Crystal & Symmetry & System & Functional & Remark & Result \\
\hline
ferroelectric LiNbO₃ & R3c & Ir substituting for Nb (Ir_Nb) & G₀W₀@r²SCAN + r²SCAN relaxation energies & spin-orbit coupling matters here, and is left out; less sure for a partly filled d or f shell; a charge may not be stable; the host's gap is unsure; not converged with the cell's size; not checked against measurements & transition level above valence band (+4/+3) 0.82 eV \\
protolytic elimination of HCl from Mo(NH₂)₂Cl₃ + NH₃ to form Mo(NH₂)₃Cl₂ in the gas phase & - & - & ωB97M-V//ωB97X-D3(BJ) & this method missed its lab check on activation energies; the saddle lies below the separated products & activation enthalpy at 298 K (from separated reactants, doublet path) 3.0 kJ/mol \\
hydroxylated α-cristobalite SiO₂(101) (single silanols, 4.9 OH/nm²) & - & band of the torsion of OH bonded to Zr (one mode per cell) at the reacting site after the step Zr-O-H* + HfCl4 → Zr-O-HfCl3* + HCl (earlier: ZrCl4 binds at O-H and loses Cl as HCl, then H2O replaces the grafted group's Cl with OH, releasing HCl (three times)), lateral cell size 1.6 nm² & r²SCAN+rVV10 & not checked against measurements; the product may have lower forms; less sure, as it couples to atoms that were held & infrared intensity (per cell, field normal to the surface) 7.7 km/mol \\
clean Al(111) single-crystal surface & - & ordered monolayer of the carboxylic acid C13H10O2 (R-COOH → RCOO* + ½ H2, R = biphenyl-4-yl), areal density 4.15 nm⁻², 2-molecule supercell & BEEF-vdW on rev-vdW-DF2 geometries & this kind of calculation missed its lab check; such changes were mostly too negative; a thicker slab binds a little more weakly & change in work function on coating -1.40 eV \\
uncovered (0001) face of ruthenium & - & band of the C-O stretch of O bonded to C and Ru (the lower in wavenumber of 2 such; one mode per cell) at the reacting site before the step W(CO)5* → W(CO)4* + CO* (earlier: W(CO)6 dissociates at its bond to CO), lateral cell size 1.0 nm² & rev-vdW-DF2 & such values missed their lab check in r2SCAN+rVV10 & harmonic wavenumber 1469 cm-1 \\
hexagonal La₂O₃ & P3̄m1 & Fe substituting for La (Fe_La), charge +3, spin 2, about C1 symmetry, nucleus: O with 1 Fe at 1.71 Å and 3 La at 2.47 to 2.50 Å, 1.71 Å from the atom with the most spin & HSE06 & this charge is never the stable one; a lower, rearranged state exists & net p spin on the atom (in its PAW sphere) -0.007 electrons \\
amorphous Al₂O₃ film on amorphous InGa₃Zn₂O₈ & - & interstitial O (charge 0; 2.9 Å into the amorphous Al2O3 from the interface; nearest its centre are O at 0.0 Å, O at 1.5 Å and Al at 2.1 Å) in a stack & PBEsol on HSE06 geometries & atoms' shifts narrowly missed their lab check; one small model of the interface; includes a wider rearrangement of the stack & initial-state O 1s binding-energy shift caused by the defect (one atom 1.5 Å from the defect's centre) 2.80 eV; initial-state Al 2p binding-energy shift caused by the defect (one atom 2.1 Å from the defect's centre, the 3rd highest in value of 3 sorts there) -0.15 eV; initial-state Al 2p binding-energy shift caused by the defect (one atom 2.1 Å from the defect's centre, the 2nd highest in value of 3 sorts there) -0.03 eV; initial-state Al 2p binding-energy shift caused by the defect (one atom 2.1 Å from the defect's centre, the highest in value of 3 sorts there) 0.30 eV; initial-state O 1s binding-energy shift caused by the defect (one atom 2.3 Å from the defect's centre) -0.49 eV; initial-state O 1s binding-energy shift caused by the defect (one atom 2.5 Å from the defect's centre) -0.24 eV \\
clean rutile TiO₂(110) & - & reaction H2 → H* + H* (dissociative adsorption), 1.15 nm² slab cell & r²SCAN+rVV10 & a product with both H on O may be much lower; sensitive to the slab's thickness & zero-point correction to the reaction energy (from the separated reactants to the product) 0.18 eV \\
gas-phase dissociation LaCl3(NCMe) → LaCl2(NCMe) + Cl & - & NCMe: acetonitrile & CCSD(T)//ωB97X-D3(BJ) & not checked against measurements & bond dissociation energy at 0 K 5.11 eV \\
O-vacancy–H complex near the interface of SiO₂ on the basal polar faces of 4H-SiC & - & depth 0.7 Å from interface 2 into amorphous SiO₂, 4H-SiC C face (0001̄) & r2SCAN & one site in one model; not checked against measurements & binding energy (positive if bound) relative to a free H atom (charge +1 before and after) 4.32 eV; binding energy (positive if bound) relative to a free H atom (charge 0 before and after) 2.45 eV; binding energy (positive if bound) relative to a free H atom (charge -1 before and after) 3.55 eV; binding energy (positive if bound) relative to a free H atom (Fermi level at the VBM of 4H-SiC) 3.39 eV; binding energy (positive if bound) relative to a free H atom (Fermi level at mid-gap of 4H-SiC) 2.45 eV; binding energy (positive if bound) relative to a free H atom (Fermi level at the CBM of 4H-SiC) 2.77 eV \\
Rh₂Si & Pnma & Co₂Si-type phase, cell edges b < a < c, stretched along [001] with zero transverse and shear stresses & RPBE & - & true tensile stress (at 1% tensile strain) 1.45 GPa; true tensile stress (at 2.5% tensile strain) 3.44 GPa; true tensile stress (at 5% tensile strain) 6.30 GPa; true tensile stress (at 7.5% tensile strain) 8.35 GPa; true tensile stress (at 10% tensile strain) 9.36 GPa; true tensile stress (at 12.5% tensile strain) 9.51 GPa \\
amorphous oxide of Ga and Zn in the atomic ratio 1:5 & - & O atom (bonded to 4 Zn; 2.97 Å from the defect) (the higher in coupling of 2 such) at an O vacancy with one H 2.3 Å away (charge -1; as H on metal; the missing O was bonded to 1 Ga and 3 Zn; the metals nearest to the vacant site are Zn at 1.3 Å, Ga at 1.5 Å, Zn at 2.0 Å, Zn at 2.4 Å and Zn at 3.5 Å) & HSE06 on r²SCAN geometries & such values missed their lab check; a learned potential made the glass; metals trap two of the electrons, and in HSE06 such forms are almost never as stable as charge +1 & quadrupole coupling C_Q of ¹⁷O 3.62 MHz \\
fluorinated wurtzite-phase ZnO(101̄0) carrying 11.9 F/nm² & - & surface Zn atom (bonded to 2 F and O, and to Cl of the adsorbate; 0.1 Å below the adsorbate-free surface's top heavy atom; one of 2 alike) beside reacted SiHCl3 (split into Cl2HSi (on O) and Cl (on Zn)), adsorbed at an areal density of 0.75/nm² & HSE06 ΔSCF on r²SCAN+rVV10 geometries & its lab check passed, but had no case like this; the surface is metastable, as it has a lower form; its calibration, in a metal, may not carry over; other products may be lower & core-level Zn 2p3/2 binding energy (from the vacuum level of the adsorbate-free surface, calibrated to one measured line) 1029.00 eV \\
RhSi & Pnma & C at a vacancy trap on the Rh sublattice, C (4 Si, 1 Rh neighbours), host Si moved off lattice sites, vacancy formation included, C vs. CH₄ minus released H₂, Rh vs. elemental Rh & r²SCAN+rVV10 on rescaled r²SCAN geometries & not checked against measurements & solution energy (without zero-point energy) 5.71 eV; solution energy (with zero-point energy from r2SCAN) 5.16 eV \\
ordered Hf₀.₅Zr₀.₅O₂ & Pc & W–vacancy defect pair (W_Hf–Vac_O), polar orthorhombic phase, Hf and Zr in alternate (001) planes, charge -1, spin 1/2, on the O site with 1 Hf and 2 Zr at a mean 2.11 Å, about C1 symmetry, nucleus: Zr with 6 O at 2.15 to 2.40 Å and 1 W at 2.81 Å, 2.81 Å from the atom with the most spin & PBEsol on HSE06 geometries & hardly checked against measurements for such a metal; this charge is never the stable one; the ground state is unsure; the isotropic part lacks core polarization & axial ⁹¹Zr hyperfine coupling b (A∥ = a + 2b) 1.67 MHz \\
clean (100) surface of MgO & - & C atom (bonded to 3 H and C; one of 3 alike) of intact adsorbed GaEt3, adsorbed at an areal density of 0.71/nm² & r²SCAN+rVV10 & - & bond length C-H 1.09 Å; bond length C-C 1.54 Å; height above the adsorbate-free surface's top heavy atom 4.3 Å \\